DFT results

Hf7Zr3 (Immm) by DFT-HSE06 (remark: doubtful: it includes the strain energy of another functional's geometry) → E_f 0.1 eV per atom
AgSn4 (P4/nbm) by SOGGA (remark: doubtful: it includes the strain energy of another functional's geometry) → E_f -0.1 eV per atom
Mg4Rh2Ag3 (P-3m1) by DFT-HSE06 (remark: doubtful: it includes the strain energy of another functional's geometry) → E_f -0.4 eV per atom
BaVF6 (R-3m) by DFT-r2SCAN → E_f -3.6 eV per atom
BaHfSe3 (Cmcm) by r²SCAN+SOC (remark: doubtful: it includes the strain energy of another functional's geometry) → E_f -1.8 eV per atom
YPt2Sn (P63/mmc) by DFT-PBEsol → E_f -1.0 eV per atom
YWAs3 (P21/m) by DFT-PBEsol → E_f -0.1 eV per atom
TaNbCo2P2 (Pmn21) by SOGGA11 → E_f -0.9 eV per atom
Mg2Cd2Se3Te (R3m) by DFT-r2SCAN → E_f -1.0 eV per atom
Al2Ge2O7 (C2/c) by SCAN (remark: doubtful: it includes the strain energy of another functional's geometry) → E_f -2.5 eV per atom
La2BiS (R-3m) by DFT-HSE06 (remark: doubtful: it includes the strain energy of another functional's geometry) → E_f -1.8 eV per atom
Ti6Pb2O (P-3m1) by DFT-HSE06 (remark: doubtful: it includes the strain energy of another functional's geometry) → E_f -0.7 eV per atom
LiCu2AgCl4 (I-4) by DFT-HSE06 → E_f -1.0 eV per atom
Pt2Ag3 (P42/m) by DFT-r2SCAN → E_f 0.0 eV per atom
HfPt4S4Se6 (Cm) by optB88-vdW (remark: doubtful: it includes the strain energy of another functional's geometry) → E_f -0.6 eV per atom
Ni4Au3In2 (C2/m) by DFT-PBEsol → E_f -0.1 eV per atom
Al5N2PSb2 (Imm2) by DFT-PBEsol → E_f -0.5 eV per atom
MgFe4Rh5 (P4/mmm) by DFT-r2SCAN → E_f -0.3 eV per atom
V3AlN (Cmcm) by DFT-r2SCAN → E_f -0.7 eV per atom
Au2Ag6Sb (Immm) by PET-MAD-S 1.6 (machine-learned potential) → E_f 0.0 eV per atom
Hf6Re2WPt3 (Cmmm) by DFT-HSE06 → E_f -0.8 eV per atom
SrCa2Zn2 (Cmmm) by rev-vdW-DF2 → E_f -0.2 eV per atom
Y2Al (Pnma) by PET-OMat-S (machine-learned potential) → E_f -0.3 eV per atom
Ba2CaRuFe2O9 (P-3m1) by DFT-r2SCAN → E_f -2.2 eV per atom